At the r²SCAN level, Sn2Ge3 (C2/c) shows a unit-cell parameter a of 6.031 angstrom, a cell parameter along the b axis of 30.38 angstrom and a lattice parameter c of 4.260 angstrom.
At the PBEsol level, Rb3Mn2Br7 (I4/mmm) (remark: not the ground state) shows a maximum local spin moment of 4.470 μB.
According to r²SCAN, the (001) facet of Cs2IrOCl5 (Cmcm) (4.3 Å film) has a surface formation energy of 0.12 J/m2.
At the r²SCAN level, a neutral bismuth vacancy in Ca4PtBiO (I4mm) (35-atom cell, from the pure elements) shows a formation energy of 3.13 eV.
Measurements on undoped GaS (P63/mmc) find a band gap of 2.5 eV. According to DD-RSH-CAM, silicon on the sulfur site in β-gallium(II) sulfide (1 in 16) (remark: doubtful) has a computed largest energy gap near the Fermi level of 1.135 eV.
At the LDA level, Ga2Al2TeSeS2 (Pm) (remark: doubtful: it includes the strain energy of another functional's geometry) shows an E_mix (ref. GaAlTeS and GaAlSeS, both P3m1) of 1.707 meV/atom.
At the r²SCAN level, mercury on the aluminum site (11-fold site) in ε-Fe5Al8 (1 in 16) shows a unit-cell parameter a of 8.841 angstrom, a doped-site bond distance d_avg, averaged over the 11 nearest neighbours of 2.733 angstrom and an atomic volume change ΔΩ/Ω0 of 2.284 %.
At the SevenNet-0 (machine-learned potential) level, the (100) surface of Ni4Cu3Al (I4/mmm) (7.2 Å film) shows a surface formation energy of 1.77 J/m2.
According to WC, the (010) facet of RhCo4Pt3 (C2/m) (5.3 Å film) has a net magnetization of 1.24 Bohr magnetons per atom.
At the r²SCAN level, the (101) facet of MgTa4Rh5 (P4/mmm) (11.4 Å film) shows a density of electronic states g(E) within roughly 0.2 eV on either side of the Fermi level of 0.697 states/eV per atom.
At the HSE06 level, the (110) facet of Mg3La4Ge (P4/mmm) (8.3 Å film) shows a work function Φ of 3.23 eV.
According to HSE06, arsenic on the selenium site in RbLiZnSe2 (I-4m2) (1 in 18) has a computed largest energy gap near the Fermi level of 1.321 eV, a computed HOMO-LUMO gap of 1.321 eV, a total spin moment per cell of 1 μB and a maximum local spin moment of 0.429 μB.
According to PBEsol, Cs3Bi2Cl9 (P321) has an E_form of -1.55 eV atom⁻¹.
According to rVV10, a 2D form of GaSBr (Pmn21) (3 layers) has a cleavage energy of 0.31 J/m2.
At the PBEsol level, Ni substituting for Co (11-fold site) in MnCo6P4 (P-6m2) (8.33% Ni) shows a density of electronic states g(E) within roughly 0.4 eV on either side of the Fermi level of 0.592 states/eV per atom, a spin polarization near EF of -29.40 %, a total spin moment per cell of 8.031 μB and a maximum local spin moment of 3.502 μB.
According to SevenNet-l3i5 (machine-learned potential), yttrium on the scandium site (next to 12 Al, 1 Hf and 3 Sc) in Sc3HfAl8 (R3m) (1 in 12) has an energy of substitution of -0.04 eV.
According to HSE06, potassium on the strontium site (next to 4 Ag and 3 Ga) in Sr2AgGa (Amm2) (1 in 12) has a density of electronic states g(E) within roughly 0.4 eV on either side of the Fermi level of 0.625 states/eV per atom.
According to vdW-DF-cx, the (101) surface of La2Pt2Au (P4/mbm) (12.1 Å film) has a computed band gap of 0.00 eV.
According to HSE06+D3(BJ), bromine on the selenium site (site 5 of 5) in Hf2TiSSe5 (Cm) (1 in 15) has a computed largest energy gap near the Fermi level of 0.792 eV and a computed HOMO-LUMO gap of 0.000 eV.
At the r2SCAN+rVV10 level, a 2D form of SrInBF6 (P1) (1 layer) (remark: doubtful) shows an E_vac − E_CBM of 3.37 eV.
At the PBEsol+DMFT level, the (100) facet of ScMn2Al5 (I4/mmm) (5.9 Å film) shows a largest screened d-shell local moment in the paramagnetic phase of 3.467 μB and a maximum equal-time d-shell moment of 3.614 μB.
According to MS1, a thin (001)-oriented layer of ZrWSi (about 8 Å thick (on the ordered crystal's own axes)) has a density of electronic states g(E) within roughly 0.2 eV on either side of the Fermi level of 0.655 states/eV per atom.
According to EAM (force field), MoNi2 (P6/mmm) has a single-crystal elastic constant C44 of 27.36 GPa, a polycrystalline Poisson's ratio ν (Hill average) of 0.334, a polycrystalline longitudinal elastic wave velocity vl of 4.651 km/s, a transverse wave speed cT in a polycrystalline solid of 2.321 km/s and a ΘD (elastic) of 328.6 K.
According to r²SCAN, InGaAl2P2As2 (Cm) has a highest Gamma-point phonon wavenumber of the calculated cell of 407.8 cm-1.
According to PBEsol, a neutral hafnium vacancy (next to 6 C) in Hf3AlCN (P-3m1) (48-atom cell) has a density of electronic states g(E) within roughly 0.4 eV on either side of the Fermi level of 0.379 states/eV per atom.
According to HSE12, the (100) facet of InGaAl2P4 (I-42m) (13.9 Å film) has a computed Eg^dir of 2.268 eV.
According to r²SCAN, a neutral Y vacancy in NaYTl2Cl6 (R-3) (40-atom cell) has a total spin moment per cell of 1 μB and a maximum local spin moment of 0.274 μB.
According to r²SCAN, the (10-11) surface of D019 Ti3Sn (P63/mmc) (6.9 Å film) has a mean nearest-neighbour distance of 2.706 angstrom, a slab thickness d between the centres of the outermost atoms of 5.822 angstrom and a min. internuclear distance of 2.598 angstrom.
At the rev-vdW-DF2 level, the (100) facet of TiPd2Sn (I4/mmm) (6.4 Å film) shows a density of electronic states g(E) within roughly 0.2 eV on either side of the Fermi level of 1.108 states/eV per atom.
According to MACE-MPA-0 (machine-learned potential), Pt substituting for Hg in Cu2HgSiS4 (Pmn21) (1 in 4) has an energy of substitution of 0.60 eV.
At the LDA level, Pb6S2Se3Te (C2/m) (remark: doubtful: it includes the strain energy of another functional's geometry) shows an E_form of -0.56 eV atom⁻¹.
According to WC, the (11-20) facet of MgHg3ZnTe5 (R3m) (6.8 Å film) (remark: doubtful: it includes the strain energy of another functional's geometry) has a surface formation energy of 0.29 J/m2.